Simulation summary

In6P5Sb in Pm, Zn_{In} center (site 6 of 6), on 1 of 12 sublattice sites
functional: TPSS
remark: doubtful: it includes the strain energy of another functional's geometry
substitution energy: 0.39 eV

MgSe2O5 (magnesium diselenite) in Pbcn, In_{Se} center, on 1 of 8 sublattice sites
functional: r2SCAN
remark: doubtful: it includes the strain energy of another functional's geometry
substitution energy: 0.19 eV

LiZnPS4 in I-4, Si substituting for P, 1 in 5
functional: r2SCAN
substitution energy: 0.07 eV

rutile (titanium dioxide), Nb_{Ti} center, on 1 of 8 sublattice sites
functional: PBE
substitution energy: 1.18 eV